Computed values

| formula | symmetry | system | lab value | functional | remark | calculated band gap Eg [eV] |
|---|---|---|---|---|---|---|
| CuAgCd4Ga2Se8 | Pm | - | - | HSE06 | - | 1.4 |
| Pt₃O₄(111) | Pm-3n, no. 223 | 4.8 Å thick film | - | HSE06 | doubtful | 0.3 |
| YZrBi(100) | I4/mmm, no. 139 | 8.5 Å thick film | - | HSE03+SOC | - | 0.0 |
| ordered Cu₂MgSi₀.₅Ge₀.₅Se₃.₅S₀.₅ | Pm, no. 6 | - | - | HSE06 | - | 1.6 |
| YbAl₂Si₂ | P-3m1, no. 164 | - | - | HSE06 | - | 0.0 |
| CdHg2STe2 | Imm2 | (100) surface, 4.5 Å film | - | SCAN+rVV10 | - | 1.0 |
| GdCuAl4Ge2 | C2/m | - | - | HISS | - | 0.0 |
| SrZnGa(11-20) | P6₃/mmc, no. 194 | 9.1 Å thick film | - | HISS+SOC | - | 0.0 |
| TaRu₂(001) | I4₁/amd, no. 141 | 12.0 Å thick film | - | HSEsol | - | 0.0 |
| NbGeAs(100) | P4/nmm, no. 129 | 7.1 Å thick film | - | PBEsol+DMFT | - | 0.0 |
| Sc₇Ge₂Te₂(010) | Imm2, no. 44 | 6.9 Å thick film | - | PBEsol | - | 0.0 |
| ordered Hf₀.₅Ti₀.₅Si₀.₅Ge₀.₅O₄ | Imm2, no. 44 | - | - | r2SCAN | - | 2.2 |
| BaAgCrTe₃(010) | P2₁/m, no. 11 | 8.5 Å thick film | - | r2SCAN | - | 0.0 |
| LiNi2Si | - | (110) film, about 10 Å thick, with Mg for the outermost Li | - | PBEsol | - | 0.0 |
| PtSbAs(010) | P2₁/c, no. 14 | 9.4 Å thick film | - | r²SCAN+SOC | - | 0.0 |
| Mn | P6/mmm, no. 191 | - | Mn (phase not stated): band gap = 0 eV (a metal, no gap) | PBEsol+SOC | - | 0.0 |